Simulation summary

Within LAK on r²SCAN geometries, an O atom (bonded to 3 In and 1 Ga; 2.90 Å from the defect) at interstitial H (charge -1; as H on metal; nearest metals In at 1.9 Å, In at 1.9 Å, Ga at 2.3 Å, In at 3.2 Å and Ga at 3.3 Å) in amorphous In-Ga oxide (In:Ga = 2:1) (remark: such values missed their lab check; a learned potential made the glass; usually not the lowest form at this charge) is found to have a ¹⁷O C_Q of 1.81 MHz.
An O atom (bonded to 4 In; 3.70 Å from the defect) at interstitial H (charge +1; as a hydroxyl; nearest metals In at 2.8 Å, In at 2.9 Å, In at 2.9 Å, In at 3.0 Å and In at 3.0 Å) in amorphous oxide with a metal composition of In:Ga:Zn = 10:1:1 was studied in HSE06 on r²SCAN geometries (remark: such values missed their lab check; a learned potential made the glass; includes a lasting rearrangement of the glass), where its ¹⁷O C_Q equals -1.49 MHz.
Within HSE06 on r²SCAN geometries, an O atom (bonded to 4 In; 2.80 Å from the defect) at an O vacancy (charge 0; the missing O was bonded to 3 In and 1 Zn; nearest metals In at 2.0 Å, In at 2.2 Å, In at 2.5 Å, Zn at 3.3 Å and In at 3.5 Å) in amorphous In-Zn oxide (In:Zn = 5:1) (remark: such values missed their lab check; a learned potential made the glass; it may ionize in a larger cell) is found to have a ¹⁷O C_Q of -2.17 MHz.
An O atom (bonded to 1 In and 3 Ga; 3.52 Å from the defect) at an O vacancy (charge 0; the missing O was bonded to 2 Ga; nearest metals Ga at 1.6 Å, Ga at 1.7 Å, Ga at 2.6 Å, In at 3.3 Å and In at 3.5 Å) in amorphous In-Ga oxide (In:Ga = 1:2) was studied in HSE06 on r²SCAN geometries (remark: such values missed their lab check; a learned potential made the glass), where its ¹⁷O C_Q equals 2.78 MHz.
An O atom (bonded to 1 In and 2 Ga; 3.65 Å from the defect) at interstitial H (charge +1; as a hydroxyl; nearest metals In at 2.5 Å, Ga at 2.5 Å, Ga at 2.7 Å, Ga at 3.1 Å and Ga at 3.1 Å) in amorphous In-Ga-O with In:Ga = 1:1 was studied in LAK on r²SCAN geometries (remark: such values missed their lab check; a learned potential made the glass; includes a lasting rearrangement of the glass), where its ¹⁷O C_Q equals 5.25 MHz.
An O atom (bonded to 1 Ga and 3 Zn; 2.94 Å from the defect) at an O vacancy holding two H (charge 0; as two H on metals; the missing O was bonded to 4 Zn; nearest metals Zn at 1.8 Å, Zn at 2.1 Å, Zn at 2.4 Å, Zn at 2.8 Å and Ga at 3.4 Å) in amorphous In-Ga-Zn oxide (In:Ga:Zn = 1:3:6) was studied in HSE06 on r²SCAN geometries (remark: such values missed their lab check; a learned potential made the glass; the sign means little, as η is near 1), where its ¹⁷O C_Q equals -2.18 MHz.
Within HSE06 on r²SCAN geometries, an O atom (bonded to 3 Ga; to 2 Ga and 1 Zn without the defect; 3.95 Å from the defect) at interstitial H (charge +1; as a hydroxyl; nearest metals Ga at 2.5 Å, Ga at 2.6 Å, Ga at 2.6 Å, Ga at 2.7 Å and Ga at 3.3 Å) in amorphous Ga-Zn-O with Ga:Zn = 5:1 (remark: such values missed their lab check; a learned potential made the glass; includes a lasting rearrangement of the glass) is found to have a ¹⁷O C_Q of 5.36 MHz.
An O atom (bonded to 4 In; 3.91 Å from the defect) at interstitial H (charge -1; as H on metal; nearest metals In at 1.9 Å, In at 2.0 Å, In at 2.9 Å, In at 3.3 Å and In at 3.4 Å) in amorphous In2O3 was studied in DFT (r2SCAN) (remark: such values missed their lab check; a learned potential made the glass; the structure isn't a minimum in HSE06; usually not the lowest form at this charge), where its ¹⁷O C_Q equals 2.15 MHz and its asymmetry parameter of the nuclear quadrupole interaction equals 0.70.